{"compound": "NaClF2", "space_group": "R-3m", "method": "r²SCAN shifted to the HSE06 gap", "refractive index at long wavelengths": 1.56, "electronic permittivity": 2.43, "refractive index at 589 nm": 1.58, "birefringence at long wavelengths": 0.491, "birefringence at 589 nm": 0.528, "Abbe number": 38}
{"compound": "LiCuHfSe3 (lithium copper hafnium selenide)", "space_group": "P21/m", "method": "r²SCAN shifted to the HSE06 gap", "refractive index at long wavelengths": 2.86, "electronic permittivity": 8.20, "refractive index at 589 nm": 3.37, "birefringence at long wavelengths": 0.293, "birefringence at 589 nm": 0.664, "onset of direct absorption at 1 per μm [eV]": 1.69}
{"compound": "NaIrTl2H6 (sodium iridium thallium hydride)", "space_group": "P-3m1", "method": "r²SCAN shifted to the HSE06 gap", "refractive index at long wavelengths": 2.30, "electronic permittivity": 5.28, "refractive index at 589 nm": 2.44, "birefringence at long wavelengths": 0.162, "birefringence at 589 nm": 0.178, "Abbe number": 12}
{"compound": "C10H16Cu3N10Zn", "space_group": "P-1", "method": "r²SCAN+rVV10 shifted to the HSE06 gap", "refractive index at long wavelengths": 1.70, "electronic permittivity": 2.88, "refractive index at 589 nm": 1.72, "birefringence at long wavelengths": 0.076, "birefringence at 589 nm": 0.079, "Abbe number": 36}